First-principles data

At the PBE+D3(BJ) level, a 2D sheet of B4N3P in No. 166 (1 layer) shows a cleavage energy of 0.28 J/m². According to PET-MAD-S 1.6+D3(BJ) (machine-learned potential), ZnCdHg8S10 in C222 has a bulk modulus of 59 GPa.